[PBEsol] AgCoS2 [R-3m]: mean atomic volume = 17 Å³/atom
[HSE06] TaAsO5 [P4/nmm], -3.6% uniaxial strain along [110], other dimensions held: calculated bandgap = 5.7 eV
[r2SCAN] Ta2ZrVN4 [P4mm] (remark: not the ground state; doubtful): average DOS within approximately ±0.2 eV of the Fermi level = 0.494 states/eV per atom
[HSE06] Ag2ZnSiSeS3 [P1]: calculated bandgap = 2.6 eV
[vdW-DF3-opt1] AgBSeS [Cc]: ΔEf = -0.2 eV per atom
[MACE-MPA-0 (machine-learned potential)] BaCe2Se3 [P-3m1]: C44 = 48.19 GPa, ν (Hill average) = 0.254, vL (polycrystal) = 3.922 km s⁻¹, transverse sound velocity vt of the polycrystalline aggregate = 2.252 km s⁻¹, θD^el = 240.9 K
[MS-B86bl] W3VC2N2 [R-3m], on the lattice of Ti3VC2N2: average DOS within approximately ±0.2 eV of the Fermi level = 0.558 states/eV per atom
[PET-OMat-S (machine-learned potential)] Al2B4As3PSb2 [Cm]: bulk modulus B = 90 GPa
[AM05] Cd2Zn3S3Se2 [R3m]: mean atomic volume = 23 Å³/atom
[BEEF-vdW] Ti2VSi2 [P4/mbm], -0.5% uniaxial strain along [110]: average DOS within approximately ±0.2 eV of the Fermi level = 0.561 states/eV per atom, E(ε) − E(0) = 0.298 meV atom⁻¹, σ_uniaxial (tensile > 0) = -1.352 GPa
[BLYP] Ag2PbSeTe2 [Cmc2_1]: average DOS within approximately ±0.4 eV of the Fermi level = 0.584 states/eV per atom
[PBEsol] ZrRuRhGa [F-43m] (remark: doubtful): electron-phonon interaction constant lambda = 0.035, average distance an electron travels between collisions at 300 K = 60.85 nm
[r2SCAN] K2GeBr4 [C2/m], -0.5% biaxial strain in the (001) plane: frequency of the lowest Γ-point optical mode (negative values denote imaginary frequencies) = -68.30 cm-1, average ε∞ = 3.747, static refractive index n(0) averaged over directions = 1.936
[PBEsol] Ba2ScO3F [P4/nmm], -1.6% uniaxial strain along [001]: frequency of the lowest Γ-point optical mode (negative values denote imaginary frequencies) = 44.48 cm-1
[HSE06] TaRhNiCu [I-4m2] (remark: doubtful: it includes the strain energy of another functional's geometry): ΔEf = -0.4 eV per atom
[PBEsol] Ca2NH [P-3m1] (remark: without LO-TO splitting): maximum zone-center phonon frequency (no LO-TO splitting) = 757 cm-1
[PBEsol] Mg2LaTaO6 [R-3]: frequency of the lowest Γ-point optical mode (negative values denote imaginary frequencies) = 74.16 cm-1, average ε∞ = 4.347, static refractive index n(0) averaged over directions = 2.085, birefringence n∥ − n⊥ relative to the optic axis = 0.055
[HSE06] Mn2STe [Pmn21], at 1.5 GPa: total magnetic moment per atom = 2.5 μB per atom
[PBEsol] Li3SbS3Te [R3m]: ΔEf = -0.7 eV per atom
[HSE06] CoPt5 [P4/mmm]: average DOS within approximately ±0.2 eV of the Fermi level = 0.537 states/eV per atom, spin polarisation near the Fermi level = -39.66 %, maximum local spin moment = 2.435 μ_B
[PBEsol] Y2ScAu3O6 [C2/m]: ΔEf = -2.3 eV per atom
[PBEsol] Fe3CoMn2 [P4/mmm], at 10 GPa (remark: doubtful): mean atomic volume = 10 Å³/atom
[optB88-vdW] LaNi2In [R-3m]: ΔEf = -0.4 eV per atom
[optPBE-vdW] Pb5HgSe6 [C2/m]: ΔEf = -0.5 eV per atom